We ran r²SCAN+U on monoclinic U<sub>2</sub>O<sub>4</sub>Br<sub>3</sub>Cl (space group C2/m) and found that its V/N is 38.5 Å3/atom.
We ran r²SCAN+U on rhombohedral Ba<sub>2</sub>Ni<sub>3</sub>O<sub>8</sub> (space group R-3m) and found that its V/N is 13.3 Å3/atom.